DFT results

Within DFT (r2SCAN), an O atom (bonded to 2 In and 2 Zn; to 3 In and 2 Zn without the defect; 3.63 Å from the defect) at an O vacancy holding one H (charge -1; as H on metal; the missing O was bonded to 3 In; nearest metals In at 1.8 Å, In at 2.1 Å, In at 2.7 Å, In at 3.5 Å and In at 3.6 Å) in amorphous In-Zn oxide (In:Zn = 2:1) (remark: not checked against measurements; a learned potential made the glass; it may ionize in a larger cell; metals trap two of the electrons, and in HSE06 such forms are almost never as stable as charge +1; without the cell's charged background, about 0.2 eV higher per unit of positive charge; with the core hole its sign may differ) is found to have an initial-state O 1s binding-energy shift (relative to its element's mean in the defect-free film) of 0.09 eV and an initial-state O 1s binding-energy shift (relative to the same atom without the defect) of 0.10 eV.

An O atom (bonded to 4 Zn; 2.94 Å from the defect) at an O vacancy (charge 0; the missing O was bonded to 2 Ga and 2 Zn; nearest metals Ga at 1.5 Å, Ga at 1.6 Å, Zn at 2.5 Å, Zn at 2.8 Å and Zn at 3.3 Å) in amorphous phase of In-Ga-Zn-O with 1:1:4 cation stoichiometry was studied in DFT (r2SCAN) (remark: not checked against measurements; a learned potential made the glass; includes a lasting rearrangement of the glass; with the core hole its sign may differ), where its initial-state O 1s binding-energy shift (relative to its element's mean in the defect-free film) equals -0.02 eV and its initial-state O 1s binding-energy shift (relative to the same atom without the defect) equals -0.02 eV.

An O atom (bonded to 1 In and 3 Ga; 4.00 Å from the defect) at an O vacancy (charge +2; the missing O was bonded to 2 In and 2 Ga; nearest metals Ga at 2.2 Å, In at 2.4 Å, In at 2.5 Å, Ga at 3.0 Å and Ga at 3.3 Å) in amorphous phase of In-Ga-Zn-O with 2:3:1 cation stoichiometry was studied in DFT (r2SCAN) (remark: not checked against measurements; a learned potential made the glass; without the cell's charged background, about 0.2 eV higher per unit of positive charge; with the core hole its sign may differ), where its initial-state O 1s binding-energy shift (relative to its element's mean in the defect-free film) equals 0.29 eV and its initial-state O 1s binding-energy shift (relative to the same atom without the defect) equals -0.01 eV.

An O atom (bonded to 2 In and 1 Ga; 2.76 Å from the defect) at an O vacancy holding two H (charge +2; as one H on metal and a hydroxyl; the missing O was bonded to 4 In; nearest metals In at 2.1 Å, In at 2.3 Å, In at 2.5 Å, In at 2.6 Å and Ga at 3.3 Å) in amorphous In-Ga-Zn oxide (In:Ga:Zn = 4:1:1) was studied in DFT (r2SCAN) (remark: not checked against measurements; a learned potential made the glass; without the cell's charged background, about 0.2 eV higher per unit of positive charge; with the core hole its sign may differ), where its initial-state O 1s binding-energy shift (relative to its element's mean in the defect-free film) equals 0.31 eV and its initial-state O 1s binding-energy shift (relative to the same atom without the defect) equals 0.08 eV.

An O atom (bonded to 2 Ga and 2 Zn; 2.84 Å from the defect) at an O vacancy (charge 0; the missing O was bonded to 3 Ga; nearest metals Ga at 1.5 Å, Ga at 1.9 Å, Ga at 2.2 Å, Ga at 3.1 Å and Zn at 3.4 Å) in amorphous GaZnO_x (Ga/Zn = 2/1) was studied in DFT (r2SCAN) (remark: not checked against measurements; a learned potential made the glass; includes a lasting rearrangement of the glass; with the core hole its sign may differ), where its initial-state O 1s binding-energy shift (relative to its element's mean in the defect-free film) equals 1.00 eV and its initial-state O 1s binding-energy shift (relative to the same atom without the defect) equals 0.04 eV.

An O atom (bonded to 1 Ga and 3 Zn; 3.15 Å from the defect) at interstitial H (charge +1; as a hydroxyl; nearest metals Zn at 2.4 Å, Zn at 2.5 Å, Zn at 2.5 Å, Zn at 2.6 Å and Zn at 2.8 Å) in amorphous GaZnO_x (Ga/Zn = 1/5) was studied in DFT (r2SCAN) (remark: not checked against measurements; a learned potential made the glass; includes a lasting rearrangement of the glass; without the cell's charged background, about 0.2 eV higher per unit of positive charge; with the core hole its sign may differ), where its initial-state O 1s binding-energy shift (relative to its element's mean in the defect-free film) equals 0.26 eV and its initial-state O 1s binding-energy shift (relative to the same atom without the defect) equals 0.04 eV.

An O atom (bonded to 4 Zn; 3.94 Å from the defect) at an O vacancy (charge +2; the missing O was bonded to 1 Ga and 3 Zn; nearest metals Zn at 2.3 Å, Zn at 2.4 Å, Zn at 2.7 Å, Ga at 3.0 Å and Ga at 3.5 Å) in amorphous GaZnO_x (Ga/Zn = 1/2) was studied in DFT (r2SCAN) (remark: not checked against measurements; a learned potential made the glass; without the cell's charged background, about 0.2 eV higher per unit of positive charge; with the core hole its sign may differ), where its initial-state O 1s binding-energy shift (relative to its element's mean in the defect-free film) equals -0.42 eV and its initial-state O 1s binding-energy shift (relative to the same atom without the defect) equals -0.28 eV.

Within DFT (r2SCAN), an O atom (bonded to 3 In and 1 Zn; 2.93 Å from the defect) at an O vacancy holding two H (charge 0; as one H on metal and a hydroxyl; the missing O was bonded to 2 In and 1 Ga; nearest metals Ga at 1.9 Å, In at 2.3 Å, In at 2.5 Å, Zn at 3.2 Å and Zn at 3.8 Å) in amorphous phase of In-Ga-Zn-O with 5:1:6 cation stoichiometry (remark: not checked against measurements; a learned potential made the glass; it may ionize in a larger cell; with the core hole its sign may differ) is found to have an initial-state O 1s binding-energy shift (relative to its element's mean in the defect-free film) of -0.01 eV and an initial-state O 1s binding-energy shift (relative to the same atom without the defect) of -0.03 eV.

Within DFT (r2SCAN), an O atom (bonded to 1 In and 2 Ga; 3.70 Å from the defect) at interstitial H (charge +1; as a hydroxyl; nearest metals Ga at 2.5 Å, Ga at 2.5 Å, Zn at 2.6 Å, In at 2.7 Å and In at 2.7 Å) in amorphous In-Ga-Zn oxide (In:Ga:Zn = 2:1:2) (remark: not checked against measurements; a learned potential made the glass; includes a lasting rearrangement of the glass; without the cell's charged background, about 0.2 eV higher per unit of positive charge; with the core hole its sign may differ) is found to have an initial-state O 1s binding-energy shift (relative to its element's mean in the defect-free film) of 0.09 eV and an initial-state O 1s binding-energy shift (relative to the same atom without the defect) of 0.02 eV.

An O atom (bonded to 2 In and 2 Ga; 3.32 Å from the defect) at an O vacancy (charge +2; the missing O was bonded to 2 In and 1 Ga; nearest metals Ga at 2.6 Å, In at 2.6 Å, In at 2.8 Å, In at 3.2 Å and In at 3.4 Å) in amorphous InGaO_x (In/Ga = 2/1) was studied in DFT (r2SCAN) (remark: not checked against measurements; a learned potential made the glass; includes a lasting rearrangement of the glass; without the cell's charged background, about 0.2 eV higher per unit of positive charge; with the core hole its sign may differ), where its initial-state O 1s binding-energy shift (relative to its element's mean in the defect-free film) equals 0.26 eV and its initial-state O 1s binding-energy shift (relative to the same atom without the defect) equals -0.13 eV.

Within DFT (r2SCAN), an O atom (of a hydroxyl; neighbours Zn at 2.07 Å (which has 4 O), In at 2.17 Å (5 O), Zn at 2.21 Å (4 O); H at 0.974 Å; 0.97 Å from the defect) at an O vacancy holding two H (charge +2; as one H on metal and a hydroxyl; the missing O was bonded to 2 In and 2 Zn; nearest metals In at 2.1 Å, Zn at 2.1 Å, Zn at 2.4 Å, In at 2.8 Å and Zn at 3.0 Å) in amorphous InZnO_x (In/Zn = 1/2) (remark: not checked against measurements; a learned potential made the glass; without the cell's charged background, about 0.2 eV higher per unit of positive charge; with the core hole its sign may differ) is found to have an initial-state O 1s binding-energy shift (relative to its element's mean in the defect-free film) of 1.05 eV and an initial-state O 1s binding-energy shift (relative to the same atom without the defect) of 1.50 eV.

An O atom (bonded to 3 Ga; 2.84 Å from the defect) at an O vacancy with two H 4.2 and 7.2 Å away (charge +2; as one H on metal and a hydroxyl; the missing O was bonded to 3 Ga; the metals nearest to the vacant site are Ga at 1.9 Å, Ga at 2.2 Å, Ga at 2.3 Å, Ga at 3.0 Å and Ga at 3.0 Å) in amorphous InGaO_x (In/Ga = 1/5) was studied in DFT (r2SCAN) (remark: not checked against measurements; a learned potential made the glass; without the cell's charged background, about 0.2 eV higher per unit of positive charge; with the core hole its sign may differ), where its initial-state O 1s binding-energy shift (relative to its element's mean in the defect-free film) equals 0.64 eV and its initial-state O 1s binding-energy shift (relative to the same atom without the defect) equals 0.29 eV.